According to r²SCAN, the bound vacancy–sulfur pair in cubic Pt (Fm-3m) (sulfur with 8 Pt in its first coordination shell) (remark: not checked against measurements; run without spin, though r2SCAN would give the crystal moments; the small cell strains the interstitial, raising its energy) has an interstitial S–vacancy binding energy without zero-point correction (positive = attractive) of 1.90 eV and an interstitial S–vacancy binding energy including zero-point energy (positive = attractive) of 1.94 eV. According to HSE06 ΔSCF on r2SCAN+rVV10 geometries, a C atom (in C6H8N, which has no bond to the surface; bonded to 2 C and N) of reacted aniline (turned into C6H8N (with H from the slab, with no bond to the surface)) on hydroxylated α-Al2O3(0001), with 5.1 terminal OH and 5.1 bridging OH per nm² (coverage 0.73 per nm²) (remark: not checked against measurements; other products may be lower) has a C 1s binding energy shift vs. C bound to N and 2 C in gaseous aniline of 0.97 eV. According to HSE06, Si- and Ce-codoped o-HfO2 (Pca2₁), Si at 3.12% and Ce at 3.12% of the cation sublattice (zero stress, single Hf30SiCeO64 SQS, single domain, axis 1 ∥ long axis, axis 3 ∥ P (fluorite reference)) (remark: not checked against measurements) has a d33,f of a substrate-clamped film along the c axis of -3.59 pm/V. At the HSE06 on r2SCAN geometries level, an O atom (bonded to 1 In and 3 Zn; 3.14 Å from the defect) at an O vacancy holding two H (charge +2; as one H on metal and a hydroxyl; the missing O was bonded to 1 In and 3 Zn; nearest metals Zn at 1.7 Å, In at 1.9 Å, Zn at 2.2 Å, Zn at 2.7 Å and In at 3.3 Å) in amorphous In-Zn oxide (In:Zn = 1:2) (remark: such values missed their lab check; a learned potential made the glass) shows a ¹⁷O C_Q of -1.55 MHz. According to LAK on r2SCAN geometries, a Ga atom (bonded to 4 O at 1.82 to 1.86 Å) in non-crystalline In-Ga oxide of metal composition In:Ga = 1:5 (pristine structure from quench run 3) (remark: such values missed their lab check; a learned potential made the glass) has a ⁷¹Ga C_Q of -14.7 MHz. According to r2SCAN+rVV10, the band of the O-H stretch of OH bonded to Zr (the 3rd highest in wavenumber of 3 such; one mode per cell) at the reacting site before the step Zr-O-H* + HfCl4 → Zr-O-HfCl3* + HCl (earlier: ZrCl4 binds at O-H and loses Cl as HCl, then H2O replaces the grafted group's Cl with OH, releasing HCl (three times)) on low-cristobalite SiO2(101) (single-silanol coverage: 4.9 nm⁻²) (simulation cell of 1.6 nm²) (remark: not checked against measurements) has an integrated IR absorption intensity per cell, polarised along the surface normal of 18 km/mol. At the RPBE level, a single Ir adatom at an A step (with a square microfacet) of Ag(111) (remark: the same calculation in r2SCAN+rVV10 missed its lab check on metal adatoms; the adatom is metastable, as it's lower once it enters or rearranges the surface) shows an adatom binding energy at the foot of the step, relative to the free atom (negative if bound) of -3.698 eV. At the DD-PBE0 on HSE06 geometries level, an Ag-on-Ti substitution in tetragonal SrTiO3 (charge -1, spin 1, about C1 symmetry, nucleus: Ti with 6 O at 1.84 to 2.06 Å, 3.9 Å from the atom with the most spin, mean of 3 alike) (remark: not checked against measurements; some of the distortion may be the host's own) shows a ⁴⁷Ti quadrupolar coupling constant of -15.0 MHz. According to HSE06 (relaxed in HSE06), oxygen interstitial defect in a-In-Zn-O, In/Zn = 2/1 (site-averaged, Fermi level at the conduction band minimum (n-type limit), ½O2 reference) (remark: a learned potential made the glass; not checked against measurements, and a related check on crystals missed) has a defect formation energy, q = -2 of -0.52 eV. According to r2SCAN+rVV10, a bilayer of GaSe-type GaInS2 (S-Ga-In-S from the bottom) on SnS2 in AbC BaaB stacking (stacking sequence read from the bottom up, capital letters denote anions, lattice-matched by strain) (remark: not checked against measurements) has an energy relative to AbC AccA stacking of 3.00 meV per unit cell, a distance from the top atomic plane of the lower layer to the bottom atomic plane of the upper layer of 3.101 Å, a potential step (top vacuum minus bottom vacuum) of -430.6 mV, an interlayer shear phonon frequency with the layers treated as rigid of 16.7 cm-1, an interlayer breathing mode frequency in the rigid-layer approximation of 29.4 cm-1 and a Δn_e transferred from the lower to the upper layer of -0.34 ×10¹² cm⁻². According to r²SCAN, a complex of one nitrogen vacancy and 2 hydrogen atoms near the interface of Si3N4 on the polar surfaces of GaN (1.4 Å from the Si3N4/Ga-face GaN(0001) interface (interface 1), on the GaN side) (remark: one site in one model; its depth differs with its charge; not checked against measurements) has a binding energy (positive if bound) relative to 2 separate atoms of interstitial H 4.9 Å into the GaN (Fermi level at the CBM of GaN) of 2.89 eV. According to DD-r2SCAN + one-dimensional multiphonon theory with HSE06 coupling, interstitial Ta in wurtzite GaN (P63mc) (net spin 1 μB at charge +2 and 0 μB at charge +1, in a metastable form at charge +2) (remark: the same atoms are lower as another defect; such values missed their lab check badly, and real capture can be far faster) has a direct multiphonon-emission cross section for conduction-band electron capture at room temperature, q = +2 of 1e-15 cm². According to rev-vdW-DF2//r2SCAN+rVV10, the etch step (*Ge)(*GeH)2Ge• + ClF3(g) → (*Ge)(*GeH)2GeF + ClF2(g) (the dangling bond taking F from ClF3) on H-terminated Ge(110) (one H per surface Ge atom) (in-plane cell area of 1.36 nm²) (remark: r2SCAN+rVV10 missed its lab check on barriers; a structure isn't fully relaxed; no saddle was found; other bonds change too; semilocal DFT tends to lower or remove radicals' barriers) has an effective barrier (largest energy rise from an earlier to a later state along the pathway, including desorption) of 1.90 eV. According to HSE06 on r2SCAN geometries, an O atom (bonded to 1 In and 2 Ga; 2.77 Å from the defect) at an O vacancy with one H 2.1 Å away (charge -1; as H on metal; the missing O was bonded to 1 In and 2 Ga; the metals nearest to the vacant site are Ga at 1.4 Å, In at 1.7 Å, Ga at 2.5 Å, Ga at 3.4 Å and Ga at 3.4 Å) in non-crystalline In-Ga oxide of metal composition In:Ga = 1:1 (remark: such values missed their lab check; a learned potential made the glass; the structure isn't a minimum in HSE06; metals trap two of the electrons, and in HSE06 such forms are almost never as stable as charge +1) has a ¹⁷O C_Q of 6.01 MHz. According to RPBE, cubic CoAl (Pm-3m) (strained along the (110) plane normal, no lateral cell relaxation) has a true tensile stress at 1.2% strain of 3.81 GPa, a true tensile stress at 3% strain of 8.95 GPa, a true tensile stress at 6% strain of 16.1 GPa, a true tensile stress at 9% strain of 21.7 GPa and a true tensile stress at 12% strain of 25.8 GPa. According to RPBE//rev-vdW-DF2, the reaction Ni(CH2CHCH2)(Cp)* → Ni(CH2CHCH2)* + (Cp)* on Ni/Si-terminated NiSi(111) precovered with 4.3 I per nm² (A = 1.16 nm²) (remark: the layer rearranges into a higher form than its reference, and a lower one may exist; the clean surface was searched harder than the layer; DFT didn't follow the whole path; it binds differently on the clean surface; the clean surface's value is doubtful) has an E_TS(covered) − E_TS(clean), both relative to the gas phase of 1.96 eV.